First-principles data

Formula; Space group; System; Theory; Remark; Highest stable charge [e]; Lowest stable charge [e]
Ge4Se3S; P-1; O on Se's site, an ordered alloy, on the 2i site with 3 Ge neighbours at a mean 2.56 Å; HSE06; "a charge may not be stable; a further charge may be stable"; 0.00; -2